Computed values

initially bare Cu2O(111), after adsorbing 2.4 HBr per nm², 1.24 nm² cell by r²SCAN+rVV10 (remark: a rebuilt layer, which a real surface needn't reach; from a provisional projection) => mean ICOHP before the modification step for the back bonds to copper that remain intact, at a lifted surface copper atom bonded to 2 of the added bromine atoms -0.75 eV, modified-surface mean ICOHP for the intact backbonds to Cu at a lifted surface Cu atom that binds 2 of the introduced Br atoms -0.06 eV